| Formula | Space group | System | Functional | Remark | Result |
|---|---|---|---|---|---|
| Ba$_2$Ag$_3$GaAl$_4$ | No. 115 | Mg$_{\mathrm{Ag}}$ defect (4-fold site), x_Mg = 8.33% | PBEsol+SOC | - | density of states within about 0.4 eV of the Fermi energy 0.566 states/eV per atom |
| ZrWO$_4$ | No. 141 | - | GAM | - | density of states within about 0.4 eV of the Fermi energy 0.729 states/eV per atom |
| YSc$_4$N$_5$ | No. 87 | - | MS2 | - | calculated E$_g$ 0.3 eV |
| Cd5Hg2ZnS8 | P1 | neutral Hg-on-Cd antisite (site 4 of 5), 32-atom cell, from the pure elements | vdW-DF-cx | doubtful: it includes the strain energy of another functional's geometry | E$_{form}$ 0.7 eV |